Computed values

At the r²SCAN+rVV10 level, O/Ta(110) with 19.6 O atoms nm⁻² adsorbed on the originally clean surface (in-plane supercell area: 0.92 nm2) (remark: a rebuilt layer, which a real surface needn't reach; from a provisional projection) shows an ICOHP_avg(O–Ta) for introduced O bound to 5 Ta (the highest of them more than 0.6 Å above that O) of -3.33 eV and an average O-Ta bond order (ICOBI) for added O bonded to 5 Ta (at least one of them more than 0.6 Å above the O) of 0.37.